Calculated properties

ordered Ba<sub>0.5</sub>Sr<sub>0.5</sub>Cu<sub>2</sub>O<sub>2</sub> (I-4m2) by SevenNet-l3i5 (machine-learned potential) → modulus of rigidity (Hill average) 23.18 GPa, isotropic Young's modulus in the Voigt–Reuss–Hill (VRH) scheme 62.59 GPa, largest normal-mode wavenumber at the simulation cell's Brillouin-zone center 565.1 cm^-1, SrCu<sub>2</sub>O<sub>2</sub>–BaCu<sub>2</sub>O<sub>2</sub> mixing energy (I41/amd endmembers as reference) 8.752 meV per atom, VRH Poisson's ratio 0.350, polycrystalline longitudinal sound velocity 4.235 km s⁻¹